Computed values

Task: estimate the GGA-PBEsol result for V8Ga2C3N3 (P-3m1).
Answer: average DOS within approximately ±0.4 eV of the Fermi level 0.601 states/eV per atom, isotropic shear modulus μ (Hill approximation) 150.3 GPa, polycrystalline Young's modulus (Hill) 372.8 GPa, c11 441.6 GPa, c12 141.2 GPa and c13 147.3 GPa

Q: What does HISS give for a Zn dopant on a Co site (site 1 of 3) in TiRu2IrCo4 (C2/m) (1 in every 16 substituted) (remark: doubtful: the cells may be in different spin or electronic states, so their differences needn't come from the stated change)?
A: The average DOS within approximately ±0.4 eV of the Fermi level is 0.331 states/eV per atom and the total spin magnetic moment of the cell is 33.18 Bohr magnetons.

Q: What does r²SCAN give for Au substituting for Rh (site 1 of 2) in IrRh3 (I4/mmm) (1 in 24)?
A: The average DOS within approximately ±0.4 eV of the Fermi level is 1.148 states/eV per atom.

Task: estimate the mTASK result for a neutral In-on-Ti antisite (11-fold site) in Ti5InGa2 (I4/mcm) (32-atom cell).
Answer: average DOS within approximately ±0.4 eV of the Fermi level 0.912 states/eV per atom

Q: What does r²SCAN give for MgTiRh4Zn2 (P4/mmm)?
A: The average DOS within approximately ±0.4 eV of the Fermi level is 0.390 states/eV per atom.

Q: What does DFT-LDA give for a Pb dopant on a Ga site in CaMgGa2 (P4/mmm) (1 in every 16 substituted)?
A: The average DOS within approximately ±0.4 eV of the Fermi level is 0.358 states/eV per atom.

Task: estimate the HSE06+D3(BJ) result for a neutral Sb vacancy defect in YCu2Sb2S2O4 (I4/mmm) (44 atoms/cell).
Answer: average DOS within approximately ±0.4 eV of the Fermi level 0.244 states/eV per atom

Task: estimate the r²SCAN result for neutral In on the Ni site (site 4 of 4) in Ni9In2Sb (P4/mmm) (48 atoms/cell).
Answer: average DOS within approximately ±0.4 eV of the Fermi level 0.692 states/eV per atom, spin polarisation in the vicinity of the Fermi level -20.19 %, total spin magnetic moment of the cell 3.202 Bohr magnetons and max. atomic spin moment ms 0.269 Bohr magnetons

Q: What does rev-vdW-DF2 give for Pd3NiS8 (R-3m)?
A: The average DOS within approximately ±0.4 eV of the Fermi level is 0.244 states/eV per atom.

Q: What does r2SCAN+rVV10 give for an In dopant on a Sb site (site 2 of 3) in delta-Sb2Te (1 in every 24 substituted)?
A: The average DOS within approximately ±0.4 eV of the Fermi level is 0.171 states/eV per atom.

Task: estimate the vdW-DF result for Nb5AsTe2 (Pm) (long dopant–dopant distance).
Answer: average DOS within approximately ±0.4 eV of the Fermi level 0.686 states/eV per atom

Task: estimate the r2SCAN+D3(BJ) result for I substituting for S (next to 3 Mo) in TaMoS4 (P-6m2) (1 in 16).
Answer: average DOS within approximately ±0.4 eV of the Fermi level 0.372 states/eV per atom